Computed values

Within PBEsol ΔSCF on r2SCAN+rVV10 geometries, a surface Ta atom (bonded to 5 N, and to N of the adsorbate; 0.6 Å below the adsorbate-free surface's top heavy atom; one of 2 alike) beside intact adsorbed N2H4 on clean c-TaN(100) with a distorted structure (coverage 0.65 per nm²) (remark: its lab check passed, but had no case like this; the thin slab distorts; the surface is metastable, as it has a lower form; the slab is probably too thin, so it may be 0.4 eV off) is found to have a ΔE$_{B}$(Ta 4f7/2) relative to the substrate line of -0.26 eV.